amorphous phase of InGaZnO4 (270 K/ps quench), In atom (with a share of the trapped electrons; neighbours O at 2.19, 2.21, 2.31 and 2.31 Å; nearest metal In at 2.83 Å; 3.45 Å from the defect) at interstitial H (charge -1; as a hydroxyl; nearest metals Ga at 2.5 Å, In at 2.7 Å, Zn at 3.0 Å, In at 3.4 Å and In at 3.5 Å); LAK on r2SCAN geometries (remark: such values missed their lab check, which had only other elements; a learned potential made the glass; it may ionize in a larger cell; metals trap two of the electrons, and in HSE06 such forms are almost never as stable as charge +1; the sign means little, as η is near 1); ¹¹⁵In quadrupolar coupling constant C_Q -207 MHz; asymmetry ηQ of the quadrupole coupling tensor 0.81